Computed values

* ScInAlN3 in P3m1: PW91 directionally averaged hole effective mass (harmonic mean) 0.688 mₑ
* ordered In0.5Al0.5N in R3m: r²SCAN+rVV10 directionally averaged hole effective mass (harmonic mean) 0.410 mₑ
* Cu1 O2 Sc1 in R-3m, on the lattice of CuInO2: WC (remark: doubtful) directionally averaged hole effective mass (harmonic mean) 1.047 mₑ
* zincblende CdS, at 2 GPa: DFT-PBEsol directionally averaged hole effective mass (harmonic mean) 0.278 mₑ, Hill shear modulus 16.15 GPa, Hill-averaged Young's modulus 45.04 GPa, single-crystal elastic constant C11 82.58 GPa, single-crystal elastic constant C12 65.27 GPa; vs lab value: CdS (P63mc) at ambient pressure: hole mass = 0.8 m_e (300 K), Young's modulus = 45 GPa; CdS (hexagonal, P63mc) at ambient pressure: shear modulus = 15 GPa (polycrystal, 293 K)